First-principles data

Crystal	Space group	Case	Method	Vacuum work function [eV]
orthorhombic Cu2NiSn	#31	(100)-oriented surface, 4.3-Å-thick slab	PBEsol	4.59